{"formula": "GdAg2In", "sg": "P4/mmm", "case": "P4/mmm order with 33% unlike pairs", "xc": "HISS", "remark": "doubtful: it includes the strain energy of another functional's geometry", "energy relative to the Fm-3m order [meV/atom]": 220.6}
{"formula": "cubic niobium(IV) carbide", "xc": "HISS", "bulk modulus [GPa]": 349, "experiment": "bulk modulus 296 GPa"}
{"formula": "TiRuFeGe", "sg": "F-43m", "xc": "r²SCAN", "volume [Å³/atom]": 12.9}
{"formula": "Rh2CuNiAl2", "sg": "Cmmm", "xc": "DFT-LDA", "calculated band gap [eV]": 0.00}